Calculated properties

compound & system & theory & remark & energy per atom above the bulk-metal reference [eV] & average binding energy per atom of the supported cluster, free-atom reference (positive = bound) [eV] \\
\hline
5-atom Rh nanocluster on the CH$_{3}$-capped Si(111) surface, one CH$_{3}$ per top Si atom & most stable structure located, not reacted with the substrate & r²SCAN+rVV10 & this method missed its lab check; may include a change of the surface itself & 2.67 & 3.11 \\